DFT results

Q: What does a switching path (energies and Berry phases in r2SCAN+rVV10) give for SrNb2Se4 (space group Pmn21)?
A: The ideal switching field is 46.4 MV/cm.